Simulation summary

gaseous ReO2H, name: hydridodioxorhenium / CCSD(T)//ωB97X-D3(BJ) (remark: not checked against measurements; a ground state's spin is unsure; spin-contaminated) / vertical IE 10.26 eV
bcc W(310) surface vacancy, ideal bulk termination / RPBE (remark: the same calculation in r2SCAN missed its lab check on pure metals' adatoms) / hopping barrier along [001] 1.95 eV / diffusion activation energy (formation + migration) along [001] 2.18 eV / migration energy perpendicular to [001] 2.56 eV / total diffusion barrier perpendicular to [001] (formation energy plus migration barrier) 2.78 eV
the first intermediate in the aqueous cleavage of the Si-O bond of Si(OH)3-OSi(OH)3 (a cluster model of SiO2) by H2SO4, 3 further explicit waters, etchant at 1 mol/L, its parts already together, associative path; at this point: adduct / ωB97M-V/SMD//B3LYP-D4 / Wiberg bond index (WBI) for the Si-O bond to the departing group 0.69 / central Si atomic charge (IAO) 1.89 e / IAO charge q(O) of the leaving atom -1.03 e
Σ3 (110) twist grain boundary in bcc Ta / PBEsol+SOC + Landauer transport (remark: the same calculation in r2SCAN missed its lab check) / specific resistance 0.502 fΩ m² / mean probability of electron backscattering at the interface 46.7 % / Landauer conductance divided by cross-sectional area 0.9310 ×10¹⁵ S/m²
added W atom in a-Ni60Nb40, relaxed from the largest voids, site-averaged / RPBE on r2SCAN geometries (remark: not checked against measurements; a learned potential made the glass) / incorporation energy with respect to bulk W 0.95 eV
amorphous Al2O3 with 7.2 OH/nm², inhibitor layer of CF3C2H4SH (bound by CF3C2H4SH + OH* → C3H4SF3* + H2O), 1.11 nm² supercell, coverage of 0.9 molecules/nm² / r2SCAN+rVV10 (remark: one patch of a glass that a learned potential made; the slab has a lower form) / van der Waals surface coverage 0.29 / diameter of the largest gap in the layer 7.3 angstrom / average elevation of the molecules' outermost atoms above the surface 2.7 angstrom
GaF3(01-12) at its fivefold site, reaction GaI2* + F* + SiI4(g) → GaI3* + SiFI3(g) at a top Ga atom (originally bonded to 5 F), A = 2.01 nm² per surface cell / HSE06-D3(BJ)//r2SCAN+rVV10 (remark: not checked against measurements; a state may be metastable) / energy change on ligand uptake 0.00 eV
F* on clean rutile GeO2(110), adsorbate loading of 0.93 per nm² / r2SCAN+rVV10 (remark: a self-trapped state could be lower; the gap nearly closes, so it's sensitive to the cell and method) / closest bonding distance of adsorbate F to surface Ge 1.73 angstrom
adsorbed TiHBr3 on the Al-terminated γ-TiAl(110) surface / rev-vdW-DF2 / net Bader charge of the adsorbate -1.58 e / work function change upon adsorption at one adsorbate per 1.37 nm² 0.39 eV / ω_max of the adsorbate (harmonic) 1341 cm⁻¹
Mo in Im-3m, no. 229, freestanding (110) thin film (t = 0.22 nm), thickness 1 ML, temperature 300 K, current direction [001] / r²SCAN (remark: not checked against measurements; the relaxation wasn't fully converged; magnetic here, unlike the bulk, perhaps spuriously; functionals differ widely on its moments) / ballistic-limit G/W 8.31 G₀/nm / ballistic Landauer conductance per cross-sectional area G/A 2.89 ×10¹⁵ S/m² / area-normalized ballistic conductance relative to bulk 2.35 / relative conductivity σ/σ_bulk (constant-τ approximation, same τ for both) 2.07 / majority-spin fraction of the ballistic conductance 48 %
adsorption system of NH on hydroxylated TiO2(001) (anatase), 4.7 terminal OH nm^-2, 0.78 intact molecules per nm² / HSE06-D3//r2SCAN+rVV10 (remark: not checked against measurements; the real surface's reconstruction is left out; at best metastable, as a reacted form is lower in r2SCAN+rVV10) / E_ad (negative values indicate attraction to the surface) -1.62 eV
silicon oxycarbide (amorphous, 9 at% C, 0 at% H, model formula Si42C10O64), reaction Si-C + H2 → Si-H + H-C of one molecule with one Si-C bond, mean value for 3 representative bonds / rev-vdW-DF2 on r2SCAN+rVV10 geometries (remark: the same calculation in r2SCAN+rVV10 missed its lab check on reaction energies; the glass is a bond-switching model) / energy of reaction from the separated gas molecule and glass, negative when energetically favored 1.21 eV
O-deficient orthorhombic Pca2_1 ZrO2 with uncompensated vacancies on 3.12% of the O sites, Zr32O62 cell, film with (001) orientation at 0% equibiaxial strain / r2SCAN+rVV10 / density 6.011 g/cm³ / effective polar phonon wavenumber 312 cm⁻¹
gas-phase reaction Ru(EtCp)Et(CO)2 + H2 → Ru(EtCp)H(CO)2 + C2H6 / CCSD(T)//PBE0-D3(BJ) (remark: not checked against measurements) / molar enthalpy of reaction, Δ_rH_m, at 298 K -75.6 kJ/mol
step in which adsorbed TiI4 and adsorbed H react to give adsorbed TiI3 and adsorbed HI on N/Ti-terminated TiN(100) / optB88-vdW//rev-vdW-DF2 (remark: this method puts whole depositions too far uphill; an adsorbed state has a lower form, perhaps behind a barrier) / energy change of the surface reaction, each species adsorbed on its own 0.01 eV
the gas-phase dissociative electron attachment e⁻ + S2F10 → SF5⁻ + SF5, parent molecule: disulfur decafluoride / B2GP-PLYP-D3(BJ)//ωB97X-D3(BJ) (remark: not checked against measurements) / thermochemical threshold at 0 K -2.53 eV
the aqueous equilibrium [Ti(H3SiO4)(OH)(H2O)4]²⁺ + H4SiO4 ⇌ [Ti(H3SiO4)2(H2O)4]²⁺ + H2O, ligand, in any protonation state: silicate / r2SCAN-D4/SMD//B3LYP-D4 with 12 explicit outer waters (remark: not checked against measurements, and ωB97M-V/SMD's mean absolute error on binding constants is 1.8 log units) / common logarithm of the reaction equilibrium constant at 25 °C -3.3
gas-phase protolysis MoH2Cp2 + HI → MoHCp2I + H2 / transition-state theory with Eckart tunneling on ωB97M-V//ωB97X-D3(BJ) (remark: this method missed its lab check on rates) / log10 of the high-pressure-limit rate constant (cm³ molecule⁻¹ s⁻¹) at 100 °C -23.5 / log10 of the high-pressure-limit rate constant (cm³ molecule⁻¹ s⁻¹) at 200 °C -21.2 / log10 of the high-pressure-limit rate constant (cm³ molecule⁻¹ s⁻¹) at 300 °C -19.8 / log10 of the high-pressure-limit rate constant (cm³ molecule⁻¹ s⁻¹) at 400 °C -18.7
an adlayer of atomic Cl on Si-terminated ZrSi2(021) (axes c < a < b), 0.92 nm² cell / optB88-vdW//rev-vdW-DF2 (remark: not checked against measurements; the surface itself rearranges; lies above a mixture of thinner and denser layers in rev-vdW-DF2) / mean reaction energy per adsorbate for forming the adlayer from Cl2(g), at 7.6 nm⁻² -2.12 eV
antipolar orthorhombic ZrO2 (space group Pbca) in which tantalum substitutes for 3.12% of the cations and nitrogen for 1.56% of the anions, relaxed lattice parameters and positions (zero stress), one Zr31TaO63N SQS, no configurational averaging / r²SCAN (remark: not checked against measurements) / calculated band-gap energy (counting any defect levels) 3.97 eV
gas-phase dissociative electron attachment e⁻ + SiF3(hfac) → SiF2(hfac) + F⁻, hfac: hexafluoroacetylacetonato / PBE0-D3(BJ)//ωB97X-D3(BJ) (remark: not checked against measurements) / thermochemical threshold at 0 K 0.99 eV
a free-standing (010) film of 6 cation layers cut from monoclinic (P21/c) Hf0.5Zr0.5O2, Hf and Zr in alternate planes, with 2 NH3 taken up on each face per 27 Å² cell / r2SCAN+rVV10 (remark: not checked against measurements; sensitive to the arrangement of H) / cation interlayer distance d_1,2, counted from the higher-vacuum-level face 2.605 angstrom / cation interlayer distance d_2,3, counted from the higher-vacuum-level face 2.611 angstrom / cation interlayer distance d_3,4, counted from the higher-vacuum-level face 2.601 angstrom / cation interlayer distance d_4,5, counted from the higher-vacuum-level face 2.609 angstrom / cation interlayer distance d_5,6, counted from the higher-vacuum-level face 2.605 angstrom
bare amorphous InGaZnO4, surface O atom (bonded to Ga and 2 In; 2.9 Å below the adsorbate-free surface's top heavy atom) beside reacted (3-dimethylaminopropyl)dimethylindium (split into C6H15InN (on O) and CH3 (on In)), coverage 0.86 per nm² / r2SCAN ΔSCF on r2SCAN+rVV10 geometries (remark: its lab check passed, but had no case like this; one small patch, and a learned potential made the glass; other products may be lower) / O 1s BE (vs. E_vac of the adsorbate-free surface, one-point calibration to experiment) 535.84 eV / oxygen 1s core-electron binding energy shift (ΔCEBE) from the same level in the substrate -0.20 eV / O 1s BE shift from the substrate line (initial-state part only) 0.01 eV / relaxation contribution to the O 1s chemical shift with respect to the substrate peak -0.21 eV
I⁻ formation from gas-phase SnI3⁻ by neutral loss of SnI2 / ωB97M-V//ωB97X-D3(BJ) (remark: not checked against measurements) / dissociation energy (T = 0 K) 1.95 eV
gaseous Pt(OH), name: hydroxoplatinum / binary-encounter-Bethe (BEB) theory on Hartree-Fock orbitals with an ωB97M-V threshold (remark: not checked against measurements; Hartree-Fock's electronic state may differ from DFT's) / electron-impact total ionization cross section (TICS) at 70 eV 8.03 Å² / electron-impact total ionization cross section (TICS) at 100 eV 7.98 Å² / electron-impact total ionization cross section (TICS) at 200 eV 6.63 Å² / electron-impact total ionization cross section (TICS) at 500 eV 4.06 Å² / electron-impact total ionization cross section (TICS) at 1000 eV 2.51 Å²
V_O in amorphous In-Ga-O (In:Ga = 2:1 at. ratio), averaged over sites, Fermi level at E_C, chemical potential from ½O2 / r²SCAN (remark: a learned potential made the glass; not checked against measurements; some of its traps are shallow in r2SCAN, and may ionise in a larger cell) / energy of formation for charge state 0 3.71 eV
NiSi(010) (clean surface, Pnma indexing, b = shortest axis), surface Ni atom (bonded to 4 Si, and to 2 C of the adsorbate; 0.2 Å above the adsorbate-free surface's top heavy atom) beside intact adsorbed CoCp(CO)2, coverage = 0.89/nm2 / PBEsol ΔSCF on r2SCAN+rVV10 geometries (remark: its lab check passed, but had no case like this; the thin slab distorts; the surface is metastable, as it has a lower form; partly dissociated, with a bond stretched by over 18%; a bond of the surface opens) / nickel 2p3/2 core-electron binding energy shift (ΔCEBE) from the same level in the substrate -0.61 eV
SiO2 on Si0.5Ge0.5(001) strained to Si, mean line of the regular Si atoms inside the amorphous SiO2 in a stack / PBEsol on HSE06 geometries (remark: one small model of the interface; the alloy is an ordered stand-in; the frozen core made Si's shifts 12% too large in test molecules) / std. dev. over atoms of the initial-state Si 2p BE shift 0.23 eV
excess nitrogen atom in a-Ta36Si14N50, mean across supercells, quantum tunneling not included / PBEsol + harmonic transition-state theory on rescaled r2SCAN geometries and vibrations (remark: not checked against measurements; the glass itself settled at a site, which makes this unsure; a saddle's energy may be too low, if the glass itself settled; mostly host atoms move at a saddle, so the prefactor is poor; a cell of the glass isn't fully settled; exchange with the host's own atoms wasn't searched, and may be easier; for H in metallic glasses such barriers are mostly above the measured ones; a learned potential made the glass; may be off by several orders of magnitude) / decimal logarithm of diffusivity D in m²·s⁻¹ at T = 25 °C -51.0 / decimal logarithm of diffusivity D in m²·s⁻¹ at T = 100 °C -42.1 / decimal logarithm of diffusivity D in m²·s⁻¹ at T = 400 °C -26.2
manganese at the Σ5 [001](210) symmetrical tilt grain boundary in fcc rhodium, substitutional at Rh site, 1.24 solute atoms/nm² / PBEsol + Landauer transport (remark: the same calculation in r2SCAN missed its lab check on pure metals' clean boundaries; what a magnetic solute adds depends strongly on the functional; may not be converged) / RA_doped − RA_clean 0.040 fΩ m² / specific resistance 0.357 fΩ m² / mean probability of electron backscattering at the interface 45.5 % / Landauer conductance divided by cross-sectional area 1.275 ×10¹⁵ S/m²
Si-Si bond breaking by a pair of HF molecules in water for silicon modeled as a Si(SiH3)2(OH)-SiH3 cluster, 3 additional explicit water molecules, 1 M preassociated etchant, associative pathway / ωB97M-V/SMD//B3LYP-D4 (remark: this method missed its lab check) / activation free energy at 25 °C (largest rise from the reactants or any earlier minimum) 104.3 kJ/mol / lg(k/s⁻¹) per bond from Eyring theory at 25 °C and c(preassociated etchant) = 1 mol/L -5.5
[Ni(C3H4N2)(H2O)5]²⁺ in aqueous solution, octahedral, triplet, ligand bound by 1 ring N, protonated at ring N; ligand, in any protonation state: imidazole / B3LYP-D4/C-PCM with no outer waters / nickel–ring nitrogen bond length 2.034 angstrom / shortest nickel–water bond length 2.105 angstrom / longest Ni–water bond distance 2.111 angstrom